Computed values

the gas-phase reaction Ge(SMe)4 → Ge(SMe)3 + SMe / a collision-limit estimate on r²SCAN-D4//PBE0-D3(BJ) (remark: not checked against measurements) / upper bound on log10(k∞/s⁻¹) at 200 °C: -11.2 / upper bound on log10(k∞/s⁻¹) at 300 °C: -5.8 / upper bound on log10(k∞/s⁻¹) at 400 °C: -2.0
gas-phase reaction PMe2 → PMe + Me / a collision-limit estimate on ωB97M(2)//PBE0-D3(BJ) (remark: not checked against measurements) / upper bound on log10(k∞/s⁻¹) at 200 °C: -14.0 / upper bound on log10(k∞/s⁻¹) at 300 °C: -8.5 / upper bound on log10(k∞/s⁻¹) at 400 °C: -4.7